First-principles data

Within PBE0-D3(BJ)/SMD//B3LYP-D4, the combined attack of HF and H3O⁺ on a SiF3-NHCH3 cluster representing SiCN with Si–N bond rupture in aqueous medium (3 further explicit waters, etchant at 1 mol/L, its parts already together, an alternative to the lowest path found, associative path) (remark: this method missed its lab check; ωB97M-V's Si-N barriers are far below those from measured etch rates) is found to have a Gibbs energy of activation at 25 °C taken as the largest increase from the reactants or any preceding minimum of 75.1 kJ mol⁻¹.

the joint attack of HF and H3O⁺ in water cleaving the Si-O bond in Si(CH2CH2CF3)(CH3)2-OSiH3, a cluster representing a silylated oxide or low-k film (3 further explicit waters, etchant at 1 mol/L, its parts already together, direct path with no adduct) was studied in r²SCAN-D4/SMD//B3LYP-D4 (remark: this method missed its lab check), where its Gibbs energy of activation at 25 °C taken as the largest increase from the reactants or any preceding minimum equals 87.7 kJ mol⁻¹ and its base-10 logarithm of the per-bond Eyring rate in s⁻¹ at 25 °C and a pre-associated etchant concentration of 1 mol L⁻¹ equals -2.6.